Computed values

According to r2SCAN + T-matrix, the Te_C defect in 4H-SiC (polytype 4H, cubic (k) C lattice site, charge state 0) (remark: not checked against measurements) has a resonant frequency of phonon–defect scattering of 4.0 THz.